- rocksalt BiLu [Fm-3m]: DFT (LDA) near-Fermi-level density of states (DOS, window half-width ≈ 0.2 eV) 0.152 states/eV per atom, mean carrier speed at the Fermi energy 7.514 10⁵ m/s